DFT results

With HSE, we obtain for orthorhombic CdInScSe3 (Cmcm) (remark: doubtful: this method may have relaxed the cell to another structure than the given one; without LO-TO splitting) a highest zone-center phonon frequency of 260 cm-1.

With LDA, we obtain for monoclinic SnBr2I2 (C2/c) (at 4.5 GPa) a computed band gap of 1.2 eV.

With optB86b-vdW, we obtain for TiV2C2 (R-3m) a computed band gap of 0.0 eV.

With PET-OMat-S (machine-learned potential), we obtain for Ca6AgAuAl4 (I4/mmm) (on the lattice of Ca6AgAuIn4) (remark: doubtful: it relaxed to a cell whose proportions differ from the given one's by over 8%) a lowest optical phonon at the zone centre (negative if imaginary) of -48.56 cm⁻¹.

With HSE, we obtain for rhombohedral GaZn3La4 (R-3m) a formation energy of -0.4 eV/atom.

With r²SCAN, we obtain for Ru2PtNi (Cmmm) a lattice constant a of 5.253 Å, a lattice constant b of 7.652 Å, a lattice constant c of 2.655 Å, a density of 14.19 g/cm³, a mean distance to the nearest neighbour of 2.627 Å and a shortest distance from Pt to its first shell of neighbours of 2.627 Å.

Calculations on HfRh2Ga (I4/mmm) with PET-OMat-S (machine-learned potential) yield a lowest optical phonon at the zone centre (negative if imaginary) of 134.6 cm⁻¹.

With PET-OMat-S+D3(BJ) (machine-learned potential), we obtain for monoclinic NbCrSr2O6 (C2/m) (+1% uniaxial strain along [010]) (remark: not the ground state) an energy relative to the unstrained cell of 0.887 meV/atom and a uniaxial stress, positive in tension of 2.292 GPa.